Calculated properties

Crystal & Symmetry & Theory & Result \\
\hline
Ba$_{5}$O$_{11}$Ru$_{2}$ & C2/c & r²SCAN & electron DOS mass m$_{de}$ 8.0 mₑ; effective density of states for electrons at T = 300 K 5.7e+20 per cm³; CB1–CB2 separation within the CBM spin channel 0.00 eV; m$_{h}$* 15 mₑ; hole DOS effective mass 7.6 mₑ; effective density of states for holes at T = 300 K 5.3e+20 per cm³ \\
Ac$_{2}$NbO$_{6}$V & R-3 & r2SCAN+U & electron DOS mass m$_{de}$ 1.6 mₑ; effective density of states for electrons at T = 300 K 5.1e+19 per cm³; CB1–CB2 separation within the CBM spin channel 0.00 eV; separation between the spin-up and spin-down conduction band minima 0.54 eV; m$_{h}$* 2.8 mₑ; hole DOS effective mass 4.5 mₑ \\
LiSrNb2O6F & I-4m2 & r²SCAN & electron DOS mass m$_{de}$ 1.6 mₑ; effective density of states for electrons at T = 300 K 5.3e+19 per cm³; energy offset of the second conduction band from the first 0.02 eV; m$_{h}$* 1.5 mₑ; hole DOS effective mass 2.9 mₑ; effective density of states for holes at T = 300 K 1.2e+20 per cm³ \\
Tl$_{5}$CmS$_{4}$ & C2/m & r2SCAN+rVV10 & electron DOS mass m$_{de}$ 1.3 mₑ; effective density of states for electrons at T = 300 K 3.8e+19 per cm³; CB1–CB2 separation within the CBM spin channel 0.81 eV; m$_{h}$* 0.44 mₑ; hole DOS effective mass 0.50 mₑ; effective density of states for holes at T = 300 K 8.9e+18 per cm³ \\
GeO$_{6}$RuSr & P-31c & r²SCAN & electron DOS mass m$_{de}$ 10 mₑ; effective density of states for electrons at T = 300 K 7.9e+20 per cm³; CB1–CB2 separation within the CBM spin channel 0.03 eV; m$_{h}$* 7.4 mₑ; hole DOS effective mass 9.0 mₑ; effective density of states for holes at T = 300 K 6.8e+20 per cm³ \\
C$_{17}$H$_{14}$O$_{6}$S & P-1 & r2SCAN+rVV10 & electron DOS mass m$_{de}$ 5.2 mₑ; effective density of states for electrons at T = 300 K 3e+20 per cm³; energy offset of the second conduction band from the first 0.46 eV; m$_{h}$* 12 mₑ; hole DOS effective mass 9.3 mₑ; effective density of states for holes at T = 300 K 7.1e+20 per cm³ \\
C$_{5}$H$_{6}$F$_{6}$O$_{2}$ & P1 & r2SCAN+rVV10 & electron DOS mass m$_{de}$ 1.6 mₑ; effective density of states for electrons at T = 300 K 5e+19 per cm³; energy offset of the second conduction band from the first 0.15 eV; m$_{h}$* 26 mₑ; hole DOS effective mass 13 mₑ; effective density of states for holes at T = 300 K 1.2e+21 per cm³ \\
PSbSe$_{3}$ & Pnma & r2SCAN+rVV10 & electron DOS mass m$_{de}$ 0.39 mₑ; effective density of states for electrons at T = 300 K 6.2e+18 per cm³; energy offset of the second conduction band from the first 0.00 eV; m$_{h}$* 0.49 mₑ; hole DOS effective mass 0.84 mₑ; effective density of states for holes at T = 300 K 1.9e+19 per cm³ \\
AuCaS$_{3}$Sc & Cmcm & r²SCAN & electron DOS mass m$_{de}$ 0.68 mₑ; effective density of states for electrons at T = 300 K 1.4e+19 per cm³; energy offset of the second conduction band from the first 0.29 eV; m$_{h}$* 0.65 mₑ; hole DOS effective mass 0.72 mₑ; effective density of states for holes at T = 300 K 1.5e+19 per cm³ \\
CsKNp$_{2}$O$_{7}$ & P4/mmm & r²SCAN & electron DOS mass m$_{de}$ 11 mₑ; effective density of states for electrons at T = 300 K 9.7e+20 per cm³; CB1–CB2 separation within the CBM spin channel 0.00 eV; hole DOS effective mass 47 mₑ; effective density of states for holes at T = 300 K 8e+21 per cm³; splitting between the top valence band and the next same-spin band 0.00 eV \\
ThNF & R-3m & r²SCAN & electron DOS mass m$_{de}$ 4.8 mₑ; effective density of states for electrons at T = 300 K 2.6e+20 per cm³; energy offset of the second conduction band from the first 1.00 eV; m$_{h}$* 1.1 mₑ; hole DOS effective mass 4.4 mₑ; effective density of states for holes at T = 300 K 2.3e+20 per cm³ \\
GeO$_{8}$WY$_{2}$ & I-4 & r²SCAN & electron DOS mass m$_{de}$ 5.5 mₑ; effective density of states for electrons at T = 300 K 3.2e+20 per cm³; energy offset of the second conduction band from the first 0.79 eV; m$_{h}$* 5.2 mₑ; hole DOS effective mass 14 mₑ; effective density of states for holes at T = 300 K 1.3e+21 per cm³ \\
C$_{6}$H$_{12}$O$_{4}$·H$_{2}$O & C2 & r2SCAN+rVV10 & electron DOS mass m$_{de}$ 4.9 mₑ; effective density of states for electrons at T = 300 K 2.7e+20 per cm³; energy offset of the second conduction band from the first 0.62 eV; m$_{h}$* 3.0 mₑ; hole DOS effective mass 4.5 mₑ; effective density of states for holes at T = 300 K 2.4e+20 per cm³ \\
Cl$_{5}$CsCuY & C2/c & r2SCAN+rVV10 & electron DOS mass m$_{de}$ 1.1 mₑ; effective density of states for electrons at T = 300 K 2.7e+19 per cm³; energy offset of the second conduction band from the first 0.30 eV; m$_{h}$* 9.5 mₑ; hole DOS effective mass 11 mₑ; effective density of states for holes at T = 300 K 9.6e+20 per cm³ \\
KLiPaTe$_{3}$ & Cmcm & r2SCAN+rVV10 & electron DOS mass m$_{de}$ 9.5 mₑ; effective density of states for electrons at T = 300 K 7.3e+20 per cm³; CB1–CB2 separation within the CBM spin channel 0.00 eV; hole DOS effective mass 28 mₑ; effective density of states for holes at T = 300 K 3.7e+21 per cm³; splitting between the top valence band and the next same-spin band 0.00 eV \\
I$_{6}$K$_{2}$PuRb & R3 & r2SCAN+rVV10 & electron DOS mass m$_{de}$ 17 mₑ; effective density of states for electrons at T = 300 K 1.7e+21 per cm³; CB1–CB2 separation within the CBM spin channel 0.01 eV; separation between the spin-up and spin-down conduction band minima 1.72 eV; hole DOS effective mass 18 mₑ; effective density of states for holes at T = 300 K 1.9e+21 per cm³ \\
CrLiO$_{4}$V & Imma & r2SCAN+U & electron DOS mass m$_{de}$ 3.7 mₑ; effective density of states for electrons at T = 300 K 1.8e+20 per cm³; CB1–CB2 separation within the CBM spin channel 0.12 eV; m$_{h}$* 7.7 mₑ; hole DOS effective mass 5.6 mₑ; effective density of states for holes at T = 300 K 3.4e+20 per cm³ \\
Bi2ZnTiO6 & Cm & r2SCAN+rVV10 & electron DOS mass m$_{de}$ 0.47 mₑ; effective density of states for electrons at T = 300 K 8.2e+18 per cm³; energy offset of the second conduction band from the first 0.09 eV; m$_{h}$* 1.2 mₑ; hole DOS effective mass 2.3 mₑ; effective density of states for holes at T = 300 K 9e+19 per cm³ \\
ZnVO3F & P21/m & r²SCAN & electron DOS mass m$_{de}$ 5.5 mₑ; effective density of states for electrons at T = 300 K 3.2e+20 per cm³; energy offset of the second conduction band from the first 0.05 eV; m$_{h}$* 3.4 mₑ; hole DOS effective mass 11 mₑ; effective density of states for holes at T = 300 K 9.3e+20 per cm³ \\
BiPmRb$_{2}$S$_{4}$ & P2/m & r2SCAN+rVV10 & electron DOS mass m$_{de}$ 0.63 mₑ; effective density of states for electrons at T = 300 K 1.3e+19 per cm³; energy offset of the second conduction band from the first 0.37 eV; m$_{h}$* 0.79 mₑ; hole DOS effective mass 1.2 mₑ; effective density of states for holes at T = 300 K 3.5e+19 per cm³ \\
ZnSnSbP & I212121 & r2SCAN+rVV10 & electron DOS mass m$_{de}$ 0.058 mₑ; effective density of states for electrons at T = 300 K 3.5e+17 per cm³; energy offset of the second conduction band from the first 0.66 eV; m$_{h}$* 0.22 mₑ; hole DOS effective mass 0.28 mₑ; effective density of states for holes at T = 300 K 3.8e+18 per cm³ \\
KO$_{4}$PuRb & Cmcm & r²SCAN & electron DOS mass m$_{de}$ 4.9 mₑ; effective density of states for electrons at T = 300 K 2.7e+20 per cm³; CB1–CB2 separation within the CBM spin channel 0.13 eV; m$_{h}$* 7.1 mₑ; hole DOS effective mass 7.8 mₑ; effective density of states for holes at T = 300 K 5.5e+20 per cm³ \\
C$_{6}$H$_{14}$Cl$_{2}$FeNO$_{5}$ & P-1 & r2SCAN+rVV10 & electron DOS mass m$_{de}$ 25 mₑ; effective density of states for electrons at T = 300 K 3.2e+21 per cm³; CB1–CB2 separation within the CBM spin channel 0.06 eV; hole DOS effective mass 14 mₑ; effective density of states for holes at T = 300 K 1.4e+21 per cm³; splitting between the top valence band and the next same-spin band 0.33 eV \\
C9H15CoNO7P2 & Cc & r2SCAN+rVV10 & electron DOS mass m$_{de}$ 13 mₑ; effective density of states for electrons at T = 300 K 1.2e+21 per cm³; CB1–CB2 separation within the CBM spin channel 1.07 eV; hole DOS effective mass 25 mₑ; effective density of states for holes at T = 300 K 3.2e+21 per cm³; splitting between the top valence band and the next same-spin band 0.01 eV \\